First-principles data

Q: What does HSE06+BSE give for Sn₃Si₃N₈ (space group R3̄m, No. 166)?
A: The RI at 589 nm (incl. excitons) is 2.548.

Task: estimate the HSE06+BSE result for cadmium indium hafnium oxide (CdIn₂HfO₆) (space group R3, No. 146).
Answer: RI at 589 nm (incl. excitons) 2.155